Compound  Symmetry  System  Functional  Remark  Result
unsupported c-HfO2(111) film (P-43m, 5 cation layers)  -  at -3% biaxial strain, bare, held to its symmetry  one-shot HSE06 on r2SCAN+rVV10 orbitals and geometries  not checked against measurements; keeps its phase only while its symmetry is held  surface energy γ (mean of both faces, relative to the equally strained crystal) 0.8 J/m2; formation energy from unstrained monoclinic (P21/c) bulk 450.0 meV per cation
perovskite (SrTiO3)_4 cell with La occupying 1 and Na occupying 1 of the Sr positions  -  lowest arrangement found, stress-free, space group Amm2, pseudocubic axes a ≤ b ≤ c  DFT-LDA  not checked against measurements  lattice parameter a 3.817 angstrom; b lattice parameter 3.832 angstrom; unit cell parameter c 3.860 angstrom; V/f.u. 56.46 Å^3; mean bridging-anion bond angle between neighbouring octahedra 165.2 deg
a-In–Ga–Zn–O with cation ratio In:Ga:Zn = 5:1:6  -  O atom (neighbours Ga at 1.97 Å (which has 5 O), Zn at 2.06 Å (5 O), In at 2.11 Å (5 O), In at 2.24 Å (6 O); 2.59 Å from the defect) at an O vacancy (charge 0; the missing O was bonded to 3 In and 1 Zn; nearest metals In at 1.5 Å, Zn at 1.8 Å, In at 2.3 Å, In at 2.9 Å and Zn at 3.3 Å)  r²SCAN  not checked against measurements; a learned potential made the glass; with the core hole its sign may differ  initial-state O 1s core-level shift (CLS) from the mean O binding energy in the defect-free film 0.45 eV; initial-state O 1s core-level binding energy shift relative to the same atom in the defect-free structure 0.18 eV
two-quintuple-layer α-In2Se3 slab with stacking sequence AbBcA-BaCcB and both tetrahedral sides turned away from the van der Waals gap  -  stacking listed bottom to top, anions in uppercase, symmetric dual-gate doping, electronic temperature 300 K, fixed atomic positions, step = top minus bottom vacuum potential, both extrapolated to the midplane between the outermost atoms  DFT-LDA  the same calculation in r2SCAN+rVV10 missed its lab check  electrostatic potential jump at a sheet electron density of 3×10¹³ cm⁻² 27.4 mV
2H-molybdenum disulfide  -  P_S, Δμi = 0 for all elements, relative to the elemental phases  rev-vdW-DF2 with HSE06 band edges  not checked against measurements  defect formation energy with EF halfway between the VBM and CBM 1.15 eV; defect charge state q (EF at midgap) -1 e
Sc:Hf0.5Zr0.5O2, tetragonal P42/nmc, 6.25% cation-site substitution with 1.56% compensating and 1.56% additional uncompensated O-site vacancies  -  fully relaxed, single Hf15Zr15Sc2O62 SQS  r2SCAN+rVV10  not checked against measurements  average high-frequency dielectric constant ε∞ 5.06
hcp Co  P63/mmc  Mn migration by the vacancy mechanism, path: the lowest for long-range travel, on Co's site, paired with a vacancy of Co  RPBE  a rival form or path lies close; this method missed its lab check  migration volume ΔVm = ∂Em/∂P 3.5 Å^3; slope of migration energy vs. tensile biaxial strain in the (001) plane -20 meV/%; (∂Em/∂ε)_min over orientations, uniaxial stress along [100], tension positive -36 meV/%; (∂Em/∂ε)_max over orientations, uniaxial stress along [100], tension positive 51 meV/%
Σ19 (331)[1-10] symmetric tilt grain boundary in L12 Al3Sc  -  -  r²SCAN  -  nearest-neighbour Al–Al spacing (minimum) 2.63 angstrom; nearest-neighbor Al-Sc distance (shortest) 2.78 angstrom; nearest-neighbour Sc–Sc spacing (minimum) 3.85 angstrom